Compound  Functional  Remark  ΔE‡ from the separately adsorbed reactants [eV]
step in which adsorbed Mo(CH2CHCH2) and adsorbed O react to give adsorbed Mo(CH2CHCH) and adsorbed OH on Mo(110)  optB88-vdW//rev-vdW-DF2  the same calculation in rev-vdW-DF2 missed its lab check  1.29